Simulation summary

DFT-r2SCAN run on CuGaSnS4 (I-4), temperature: 300 finished: largest eigenvalue of κ_lat (r2SCAN, phonon BTE, T = 300 K) = 11.07 W/mK, lattice contribution to the thermal conductivity at 300 K (directional average, single isotope per element, r2SCAN + BTE) = 9.15 W/mK, 4-phonon to total scattering rate ratio for heat-carrying modes (phonon BTE, r2SCAN, 300 K) = 14 %, phonon mean-free-path at a normalised accumulated thermal conductivity of 0.5 at 300 K (Peierls–Boltzmann equation, r²SCAN) = 131.9 nm
r2SCAN+D4 run on H4F5Cl (P21) finished: mean atomic volume = 11 Å^3/atom
DFT-r2SCAN run on Th5Si3 (P63/mcm) finished: mean atomic volume = 27 Å^3/atom
DFT-PBEsol run on Al6BaGe2 (P4/mmm), wavelength: 532, thickness: 10 finished: C* = 4, fraction of incident solar radiation absorbed by a flat surface = 29 %, luminous transmittance in daylight (10 nm film) = 9 %, width of the spectral range with hyperbolic behavior = 0.00 eV, polarization contrast in reflectance at 532 nm = 3 points
PBEsol, fully quasi-harmonic run on RbOH (Cmc21) finished: PBEsol orientation-averaged coefficient of linear thermal expansion α at 300 K in the full quasiharmonic approximation = 72.6 ppm/K
DFT-r2SCAN run on BeNb2BP (P-6m2) finished: enthalpy of formation = -0.9 eV atom⁻¹
G0W0@r2SCAN (with r2SCAN's spin-orbit coupling added) run on Sr8H8I5Br3 (P4mm) finished: calculated lowest direct G₀W₀ quasiparticle gap including SOC = 5.39 eV, calculated difference between the direct and fundamental band gaps (G0W0+SOC) = 0.04 eV
r2SCAN+rVV10 with independent particles and HSE06's gap, at 589 nm run on KCuZnS2 (I-4m2) finished: optical birefringence at λ = 589 nm (provided ħω is below the direct bandgap) = 0.065, n at 589 nm (for ħω < direct Eg) = 2.36
DFT-r2SCAN run on Nb2SrS4 (Imm2) finished: mean atomic volume = 21 Å^3/atom
DFT-HSE06 run on TlI-type SnS finished: calculated Eg = 0.7 eV; vs lab value: SnS (orthorhombic distorted rocksalt): band gap = 1.1 eV
DFT-r2SCAN run on perovskite HfCaS3 finished: mean atomic volume = 22 Å^3/atom
a learned potential, at 300 K with vibrations, on a structure that the potential relaxed and DFT didn't run on Mg2Pd5ZnB2 (P4/mbm) finished: vibrationally corrected equilibrium volume at 300 K (machine learning interatomic potential) = 13.37 Å^3/atom